DFT results

Task: estimate the r2SCAN result for a germanium atom occupying a sulfur lattice site (Ge_S) in ordered ZnSe0.25S0.75 (P-43m, #215) (an ordered alloy).
Answer: distance from the Ge atom to its nearest neighbour, S (charge +4) 2.50 Å, displacement of the Ge atom from the lattice site (charge +4) 1.64 Å, distance from the Ge atom to its nearest neighbour, Zn (charge -2) 2.29 Å and displacement of the Ge atom from the lattice site (charge -2) 0.01 Å